{"compound": "rock-salt LaSe", "space_group": "Fm-3m", "method": "DFT (PBEsol)", "shear modulus [GPa]": 34, "Young's modulus [GPa]": 90}